Relaxed structures from a DFT study of Te on Ge's site at the 90° Shockley partial in Ge (Fd-3m)

They can include metastable forms and reference structures, such as a clean host or a free molecule. Learned potentials proposed many of the starting structures, and made any amorphous part.

The defect in the dipole's cell (Ge575Te), relaxed in r2SCAN:
576
Lattice="19.6782 -19.7375 0.0104 21.9969 19.7375 -0.0297 0 0 16.0607" pbc="T T T"
Ge 20.506 -16.853 0.011
Ge 22.786 -16.014 0.013
Ge 15.734 -13.567 0.008
Ge 22.696 -13.556 0.011
Ge 18.052 -12.738 0.012
Ge 24.974 -12.689 0.01
Ge 11.003 -10.309 0.013
Ge 18.019 -10.272 0.011
Ge 24.948 -10.246 0.01
Ge 20.34 -9.452 0.012
Ge 20.367 -6.992 0.016
Ge 27.271 -6.988 0.008
Ge 15.728 -6.163 0.006
Ge 22.688 -6.166 0.017
Ge 29.582 -6.204 0.024
Ge 8.613 -6.145 0.008
Ge 15.829 -3.693 0.009
Ge 22.782 -3.709 0.023
Ge 3.834 -2.875 0.017
Ge 18.201 -2.883 0.013
Ge 25.098 -2.867 0.035
Ge 18.506 -0.43 0.021
Ge 1.137 0.418 0.023
Ge 20.836 0.417 0.014
Ge 28.134 2.803 0.016
Ge 35.523 2.813 -0.01
Ge 7.671 2.92 -0.003
Ge 21.14 2.869 0.015
Ge 14.353 3.018 0.023
Ge 30.581 3.541 0.023
Ge 23.485 3.705 0.019
Ge 37.824 3.705 -0.014
Ge 16.656 3.761 0.011
Ge 30.636 6.056 0.004
Ge 16.721 6.196 0.009
Ge 23.606 6.166 0.009
Ge 32.987 6.918 -0.019
Ge 19.025 7.005 0.004
Ge 25.948 6.978 0.013
Ge 25.981 9.446 0
Ge 12.162 9.459 -0.013
Ge 19.049 9.453 0
Ge 14.466 10.246 0.019
Ge 21.352 10.282 -0.007
Ge 28.316 10.256 0.006
Ge 14.446 12.675 0.046
Ge 21.319 12.739 -0.015
Ge 28.291 12.736 -0.008
Ge 23.623 13.566 -0.015
Ge 23.529 16.026 -0.02
Ge 18.908 16.834 -0.025
Ge 29.639 -3.757 0.077
Ge 31.943 -2.995 0.114
Ge 3.501 -0.411 0.078
Ge 25.285 -0.416 0.073
Ge 7.948 0.451 0.072
Ge 13.916 0.641 0.282
Ge 32.454 -0.64 0.601
Ge 11.598 0.65 1.312
Ge 34.771 -0.626 1.688
Ge 11.038 3.004 1.847
Ge 12.197 -6.085 1.944
Ge 12.232 -3.579 1.879
Ge 8.716 7.072 1.941
Ge 17.049 -16.853 2.011
Ge 19.342 -16.012 2.019
Ge 19.236 -13.556 2.017
Ge 26.124 -13.522 2.002
Ge 14.5 -12.8 2.013
Ge 21.538 -12.729 2.017
Ge 14.498 -10.303 2.009
Ge 21.502 -10.273 2.016
Ge 28.378 -10.244 1.987
Ge 16.837 -9.467 2.021
Ge 30.693 -9.496 2.004
Ge 9.837 -9.441 2.022
Ge 23.805 -9.436 2.019
Ge 30.692 -7.078 2.015
Ge 16.869 -6.988 2.027
Ge 23.83 -6.986 2.021
Ge 9.844 -6.93 2.011
Ge 19.213 -6.174 2.027
Ge 26.14 -6.166 2.015
Ge 5.039 -3.688 2.03
Ge 19.314 -3.708 2.037
Ge 26.226 -3.714 2.023
Ge 35.231 -3.009 1.986
Ge 21.656 -2.875 2.033
Ge 7.359 -2.825 2.043
Ge 14.675 -2.819 1.995
Ge 28.718 -0.42 1.979
Ge 39.389 0.423 1.97
Ge 4.265 2.889 2.014
Ge 17.712 2.874 2.023
Ge 24.623 2.872 2.029
Ge 34.165 3.523 1.984
Ge 20.032 3.704 2.025
Ge 27.016 3.675 2.029
Ge 6.508 3.772 1.982
Ge 13.268 3.897 2.004
Ge 34.155 6.045 1.985
Ge 27.112 6.148 2.023
Ge 20.144 6.161 2.014
Ge 13.298 6.302 2.014
Ge 29.484 6.912 2.03
Ge 15.61 7.028 2.017
Ge 22.462 6.997 2.014
Ge 29.507 9.419 2.01
Ge 15.617 9.453 2.022
Ge 22.5 9.458 2.005
Ge 17.907 10.278 2.006
Ge 24.821 10.283 2.005
Ge 17.873 12.721 1.998
Ge 24.797 12.749 1.997
Ge 20.159 13.554 1.994
Ge 27.118 13.581 1.999
Ge 20.063 16.004 1.981
Ge 22.339 16.848 1.985
Ge 22.031 19.311 1.993
Ge 32.981 -6.285 2.085
Ge 32.972 -3.863 2.128
Ge 28.528 -2.887 2.056
Ge 15.168 -0.387 2.093
Ge 21.864 -0.415 2.063
Ge 4.673 0.437 2.086
Ge 17.481 0.418 2.054
Ge 24.189 0.433 2.057
Ge 31.697 2.75 2.091
Ge 7.086 -0.353 2.198
Ge 31.046 0.349 2.331
Ge 11.737 -0.356 3.615
Ge 35.786 0.352 3.776
Ge 11.13 -2.765 3.914
Ge 38.195 -0.437 3.91
Ge 9.883 3.858 3.867
Ge 9.871 6.281 3.926
Ge 20.515 -16.849 4.026
Ge 22.792 -16.007 4.031
Ge 15.727 -13.584 4.015
Ge 22.691 -13.556 4.025
Ge 18.048 -12.75 4.021
Ge 24.978 -12.725 4.02
Ge 11.004 -10.308 4.024
Ge 18.021 -10.284 4.023
Ge 24.939 -10.281 4.021
Ge 20.342 -9.46 4.024
Ge 27.231 -9.463 4.004
Ge 13.332 -9.433 4.008
Ge 20.374 -6.998 4.027
Ge 27.234 -7.036 4.017
Ge 13.348 -6.928 3.988
Ge 29.543 -6.302 4.012
Ge 22.694 -6.165 4.028
Ge 8.683 -6.056 4.029
Ge 15.709 -6.134 4.033
Ge 29.569 -3.897 4.022
Ge 36.343 -3.77 4.02
Ge 15.78 -3.653 4.045
Ge 22.795 -3.708 4.03
Ge 8.672 -3.534 4.024
Ge 3.807 -2.886 4.027
Ge 18.171 -2.867 4.047
Ge 25.115 -2.878 4.027
Ge 3.481 -0.422 4.034
Ge 25.327 -0.42 4.027
Ge 1.156 0.427 4.004
Ge 27.648 0.381 3.992
Ge 35.49 2.819 3.96
Ge 14.289 2.906 3.989
Ge 21.144 2.874 4.038
Ge 7.619 3.02 4.017
Ge 16.603 3.702 4.026
Ge 23.491 3.714 4.033
Ge 37.811 3.684 3.978
Ge 16.7 6.153 4.021
Ge 23.611 6.178 4.024
Ge 32.995 6.919 4.004
Ge 19.007 6.98 4.019
Ge 25.954 7.001 4.02
Ge 12.16 7.072 4.018
Ge 19.04 9.432 4.009
Ge 12.156 9.49 4.023
Ge 25.997 9.474 4.014
Ge 14.472 10.239 4.033
Ge 21.342 10.27 4.013
Ge 28.34 10.295 4.009
Ge 21.312 12.727 4.003
Ge 28.34 12.792 4.002
Ge 16.726 13.524 4.011
Ge 23.613 13.555 4.002
Ge 23.512 16.012 3.992
Ge 18.911 16.848 3.982
Ge 31.804 -3.009 4.139
Ge 18.451 -0.411 4.125
Ge 14.029 0.444 4.074
Ge 20.802 0.424 4.094
Ge 28.149 2.814 4.051
Ge 30.6 3.568 4.13
Ge 30.64 6.074 4.071
Ge 14.459 12.66 4.056
Ge 8.049 0.631 4.302
Ge 31.234 -0.653 4.636
Ge 10.357 0.643 5.347
Ge 28.939 -0.638 5.772
Ge 34.927 -0.446 5.895
Ge 39.357 0.411 5.925
Ge 10.918 2.985 5.876
Ge 17.02 -16.864 6.021
Ge 19.322 -16.027 6.031
Ge 19.225 -13.566 6.033
Ge 26.122 -13.507 6.043
Ge 14.554 -12.742 6.022
Ge 21.529 -12.74 6.034
Ge 14.527 -10.264 6.013
Ge 21.493 -10.283 6.034
Ge 28.386 -10.255 6.005
Ge 23.797 -9.454 6.028
Ge 30.686 -9.459 6.037
Ge 9.837 -9.445 6.034
Ge 16.86 -9.447 6.028
Ge 16.89 -6.978 6.028
Ge 23.819 -7.006 6.034
Ge 30.685 -7.038 6.04
Ge 9.843 -6.939 6.034
Ge 19.232 -6.167 6.034
Ge 26.124 -6.198 6.026
Ge 12.19 -6.093 6.012
Ge 26.19 -3.76 6.032
Ge 5.02 -3.71 6.025
Ge 19.339 -3.706 6.038
Ge 12.218 -3.59 5.99
Ge 28.496 -3.017 6.011
Ge 21.686 -2.871 6.041
Ge 35.179 -2.919 5.999
Ge 7.32 -2.821 6.019
Ge 4.269 2.902 6.028
Ge 17.694 2.87 6.044
Ge 24.627 2.879 6.04
Ge 13.228 3.743 6.005
Ge 20.023 3.701 6.04
Ge 27.001 3.692 6.036
Ge 34.316 3.661 6.007
Ge 6.518 3.796 6.045
Ge 34.232 6.138 6.005
Ge 13.265 6.188 6.011
Ge 20.137 6.162 6.032
Ge 27.105 6.162 6.029
Ge 15.577 6.977 6.025
Ge 22.46 6.991 6.03
Ge 29.462 6.966 6.043
Ge 8.731 7.05 5.961
Ge 15.603 9.411 6.029
Ge 22.498 9.452 6.022
Ge 29.496 9.452 6.024
Ge 17.899 10.245 6.015
Ge 24.818 10.276 6.021
Ge 17.878 12.687 6.002
Ge 24.79 12.74 6.012
Ge 20.156 13.556 6.005
Ge 27.11 13.562 6.009
Ge 20.072 16.014 5.992
Ge 22.35 16.854 5.998
Ge 22.045 19.321 5.973
Ge 32.988 -6.274 6.063
Ge 32.963 -3.852 6.095
Ge 14.627 -2.816 6.078
Ge 6.804 -0.383 6.129
Ge 21.971 -0.418 6.061
Ge 4.503 0.435 6.066
Ge 17.291 0.429 6.129
Ge 24.308 0.426 6.056
Ge 31.993 2.794 6.107
Ge 14.872 -0.347 6.223
Ge 32.641 0.379 6.313
Ge 10.225 -0.388 7.625
Ge 10.85 -2.801 7.92
Ge 27.956 0.35 7.878
Ge 36.045 0.376 7.896
Ge 9.885 3.845 7.917
Ge 20.505 -16.853 8.041
Ge 22.785 -16.015 8.044
Ge 15.737 -13.564 8.037
Ge 22.695 -13.556 8.042
Ge 18.055 -12.735 8.042
Ge 24.974 -12.689 8.041
Ge 11.009 -10.296 8.042
Ge 18.023 -10.268 8.042
Ge 24.949 -10.246 8.039
Ge 13.346 -9.454 8.023
Ge 20.346 -9.447 8.042
Ge 27.251 -9.429 8.014
Ge 13.378 -6.966 8.003
Ge 20.377 -6.985 8.046
Ge 27.274 -6.989 8.031
Ge 15.733 -6.159 8.038
Ge 22.703 -6.158 8.044
Ge 29.583 -6.194 8.047
Ge 8.613 -6.144 8.039
Ge 29.628 -3.75 8.049
Ge 36.347 -3.798 7.974
Ge 8.528 -3.667 8.029
Ge 15.833 -3.689 8.042
Ge 3.833 -2.875 8.047
Ge 18.207 -2.878 8.046
Ge 25.145 -2.87 8.041
Ge 25.526 -0.426 7.994
Ge 38.35 -0.434 7.967
Ge 28.212 2.819 7.995
Ge 35.531 2.816 8.014
Ge 7.669 2.92 8.028
Ge 21.148 2.871 8.048
Ge 30.626 3.595 8.042
Ge 23.495 3.704 8.048
Ge 37.831 3.707 8.015
Ge 16.65 3.765 8.044
Ge 30.651 6.094 8.028
Ge 16.717 6.199 8.041
Ge 23.607 6.166 8.04
Ge 9.863 6.267 7.971
Ge 33.002 6.936 8.01
Ge 12.161 7.039 8.013
Ge 19.021 7.009 8.036
Ge 25.949 6.978 8.039
Ge 25.981 9.447 8.031
Ge 12.16 9.46 8.017
Ge 19.047 9.456 8.031
Ge 14.471 10.227 8.033
Ge 21.349 10.286 8.026
Ge 28.316 10.259 8.037
Ge 14.455 12.649 8.043
Ge 21.318 12.743 8.017
Ge 28.291 12.738 8.024
Ge 16.73 13.503 7.998
Ge 23.621 13.57 8.018
Ge 23.527 16.029 8.012
Ge 18.913 16.836 7.993
Ge 22.811 -3.697 8.05
Ge 31.944 -3.005 8.137
Ge 3.498 -0.411 8.109
Ge 18.521 -0.426 8.061
Ge 1.133 0.418 8.055
Ge 20.862 0.418 8.054
Ge 7.947 0.451 8.103
Ge 14.348 3.018 8.055
Ge 13.904 0.643 8.318
Ge 32.519 -0.65 8.56
Ge 11.591 0.653 9.347
Ge 34.788 -0.644 9.714
Ge 12.231 -3.578 9.909
Ge 11.034 3.006 9.879
Ge 17.047 -16.854 10.043
Ge 19.237 -13.554 10.047
Ge 26.123 -13.522 10.034
Ge 14.511 -12.791 10.044
Ge 21.539 -12.727 10.047
Ge 14.505 -10.295 10.04
Ge 21.507 -10.269 10.046
Ge 28.377 -10.242 10.019
Ge 30.69 -9.493 10.037
Ge 23.811 -9.431 10.049
Ge 30.692 -7.074 10.039
Ge 9.844 -6.928 10.042
Ge 26.155 -6.158 10.042
Ge 12.197 -6.084 9.975
Ge 26.259 -3.702 10.047
Ge 35.26 -3.025 10.001
Ge 14.674 -2.817 10.025
Ge 28.887 -0.439 9.999
Ge 24.374 0.412 10.021
Ge 39.375 0.42 10.001
Ge 4.263 2.89 10.045
Ge 24.658 2.868 10.044
Ge 34.191 3.543 10.012
Ge 27.052 3.653 10.027
Ge 6.507 3.773 10.013
Ge 13.264 3.899 10.035
Ge 27.129 6.136 10.035
Ge 34.167 6.06 10.014
Ge 20.142 6.164 10.043
Ge 13.296 6.304 10.045
Ge 15.607 7.032 10.048
Ge 22.462 6.997 10.043
Ge 8.714 7.073 9.974
Ge 29.508 9.424 10.041
Ge 22.499 9.459 10.036
Ge 17.905 10.28 10.036
Ge 24.82 10.282 10.035
Ge 17.87 12.723 10.025
Ge 24.796 12.749 10.029
Ge 20.156 13.558 10.024
Ge 27.117 13.58 10.031
Ge 20.058 16.008 10.008
Ge 22.335 16.851 10.015
Ge 22.022 19.313 10.024
Ge 19.341 -16.012 10.05
Ge 16.844 -9.46 10.052
Ge 9.84 -9.439 10.053
Ge 16.878 -6.981 10.058
Ge 23.843 -6.977 10.05
Ge 33 -6.343 10.082
Ge 19.225 -6.167 10.057
Ge 33.031 -3.942 10.09
Ge 5.036 -3.687 10.062
Ge 19.331 -3.699 10.064
Ge 21.684 -2.871 10.057
Ge 28.577 -2.895 10.066
Ge 7.356 -2.825 10.074
Ge 15.166 -0.385 10.121
Ge 21.984 -0.417 10.058
Ge 4.67 0.438 10.117
Ge 17.478 0.423 10.081
Ge 31.737 2.79 10.102
Ge 17.711 2.879 10.054
Ge 20.032 3.708 10.052
Ge 29.495 6.918 10.061
Ge 15.614 9.457 10.051
Ge 7.084 -0.353 10.229
Ge 31.208 0.373 10.287
Ge 11.734 -0.357 11.645
Ge 35.768 0.346 11.818
Ge 11.128 -2.766 11.944
Ge 38.183 -0.436 11.948
Ge 27.7 0.437 11.944
Ge 9.882 3.859 11.899
Ge 15.728 -13.586 12.047
Ge 13.335 -9.431 12.038
Ge 27.237 -9.449 12.037
Ge 13.35 -6.926 12.018
Ge 29.558 -6.284 12.05
Ge 29.659 -3.865 12.022
Ge 25.136 -2.879 12.049
Ge 1.151 0.427 12.036
Ge 35.486 2.817 11.998
Ge 14.287 2.908 12.018
Ge 7.618 3.02 12.048
Ge 23.504 3.703 12.047
Ge 37.809 3.681 12.013
Ge 23.617 6.169 12.045
Ge 9.871 6.282 11.957
Ge 33.002 6.922 12.035
Ge 19.006 6.983 12.049
Ge 25.963 6.981 12.041
Ge 12.159 7.073 12.05
Ge 19.037 9.435 12.04
Ge 26.001 9.461 12.037
Ge 21.34 10.271 12.043
Ge 28.341 10.291 12.041
Ge 21.308 12.729 12.033
Ge 28.339 12.789 12.033
Ge 16.726 13.521 12.043
Ge 23.61 13.556 12.033
Ge 23.506 16.013 12.023
Ge 18.911 16.85 12.014
Ge 20.514 -16.847 12.058
Ge 22.792 -16.004 12.062
Ge 22.693 -13.553 12.056
Ge 18.048 -12.75 12.053
Ge 24.98 -12.719 12.052
Ge 11.007 -10.306 12.055
Ge 18.024 -10.282 12.054
Ge 24.945 -10.272 12.052
Ge 20.346 -9.457 12.054
Ge 20.382 -6.995 12.058
Ge 27.246 -7.015 12.051
Ge 22.704 -6.16 12.058
Ge 8.682 -6.058 12.06
Ge 15.712 -6.132 12.061
Ge 36.347 -3.775 12.053
Ge 22.806 -3.703 12.063
Ge 15.785 -3.65 12.071
Ge 8.67 -3.536 12.054
Ge 31.945 -3.089 12.099
Ge 3.802 -2.886 12.058
Ge 18.179 -2.864 12.069
Ge 3.477 -0.421 12.065
Ge 18.483 -0.411 12.126
Ge 25.381 -0.429 12.091
Ge 14.026 0.445 12.101
Ge 20.851 0.419 12.079
Ge 21.155 2.873 12.056
Ge 28.175 2.864 12.091
Ge 16.6 3.709 12.056
Ge 30.649 6.077 12.101
Ge 16.697 6.161 12.054
Ge 12.156 9.492 12.054
Ge 14.472 10.238 12.068
Ge 14.459 12.656 12.088
Ge 30.631 3.57 12.157
Ge 8.05 0.631 12.332
Ge 31.488 -0.742 12.443
Ge 10.357 0.643 13.379
Ge 10.918 2.985 13.905
Ge 14.524 -10.269 14.043
Ge 28.387 -10.252 14.037
Ge 12.19 -6.094 14.042
Ge 12.219 -3.59 14.019
Ge 35.197 -2.92 14.042
Ge 7.319 -2.822 14.05
Te 29.193 -0.486 13.965
Ge 34.928 -0.451 13.954
Ge 39.352 0.409 13.962
Ge 34.302 3.648 14.044
Ge 13.229 3.743 14.034
Ge 34.226 6.128 14.038
Ge 13.266 6.188 14.041
Ge 8.731 7.053 13.992
Ge 22.499 9.447 14.047
Ge 17.899 10.246 14.048
Ge 24.821 10.267 14.046
Ge 17.874 12.688 14.038
Ge 24.791 12.734 14.037
Ge 20.152 13.557 14.037
Ge 27.109 13.56 14.039
Ge 20.065 16.015 14.028
Ge 22.345 16.854 14.032
Ge 22.041 19.321 14.007
Ge 17.019 -16.864 14.056
Ge 19.322 -16.026 14.063
Ge 19.227 -13.564 14.064
Ge 26.123 -13.505 14.073
Ge 14.549 -12.749 14.055
Ge 21.532 -12.734 14.065
Ge 21.499 -10.274 14.066
Ge 16.858 -9.45 14.058
Ge 30.687 -9.458 14.069
Ge 9.836 -9.449 14.065
Ge 23.806 -9.44 14.06
Ge 16.888 -6.981 14.057
Ge 23.83 -6.985 14.069
Ge 30.69 -7.036 14.077
Ge 9.843 -6.942 14.064
Ge 32.995 -6.28 14.108
Ge 19.23 -6.169 14.062
Ge 26.145 -6.166 14.065
Ge 32.988 -3.865 14.141
Ge 5.018 -3.711 14.055
Ge 19.335 -3.708 14.064
Ge 26.194 -3.708 14.079
Ge 28.562 -3.087 14.052
Ge 21.681 -2.872 14.068
Ge 14.629 -2.816 14.105
Ge 21.954 -0.419 14.076
Ge 4.503 0.435 14.095
Ge 17.308 0.427 14.138
Ge 24.277 0.431 14.09
Ge 31.979 2.761 14.148
Ge 4.27 2.903 14.058
Ge 17.698 2.87 14.066
Ge 24.619 2.88 14.068
Ge 20.029 3.697 14.061
Ge 26.992 3.69 14.085
Ge 6.519 3.797 14.076
Ge 20.14 6.159 14.057
Ge 27.105 6.158 14.062
Ge 15.575 6.985 14.062
Ge 22.464 6.985 14.055
Ge 29.463 6.953 14.078
Ge 15.599 9.423 14.072
Ge 29.497 9.444 14.056
Ge 6.804 -0.384 14.159
Ge 14.883 -0.348 14.241
Ge 32.629 0.342 14.354
Ge 10.226 -0.389 15.655
Ge 10.851 -2.802 15.949
Ge 36.05 0.38 15.939
Ge 9.887 3.845 15.947
Ge 27.249 -9.429 16.044
Ge 13.374 -6.972 16.033
Ge 36.338 -3.797 16.028
Ge 38.352 -0.437 16.01
Ge 27.6 0.372 16.041
Ge 9.864 6.267 16
Ge 12.164 7.038 16.043
Ge 16.729 13.506 16.037
Ge 13.34 -9.462 16.053
Ge 8.529 -3.668 16.059
